r2SCAN with HSE06 band edges run on Ca3AsN (Pnma, orthorhombic), substitutional C impurity at the As site finished: luminescence band width at room temperature for capture of an electron by the defect with charge 0 = 0.37 eV
HSE06 hybrid DFT run on 4H-SiC (P6_3mc, hexagonal), substitutional As impurity at the Si site paired with a substitutional P impurity at the Si site finished: total magnetization for charge state q = +2 = 0 μB, total magnetization for charge state q = 0 = 0 μB
r2SCAN with HSE06 band edges run on Sr3Al2P4 (C2/c), Co on Al's site finished: luminescence band width at room temperature for capture of an electron by the defect with charge 0 = 0.33 eV
r2SCAN+rVV10 run on AuRhCl4 (C2/c) finished: exfoliation energy = 10.6 meV Å⁻², exfoliation energy = 35 meV/atom, interlayer binding energy for an energetically more favourable stacking = 21.3 meV Å⁻²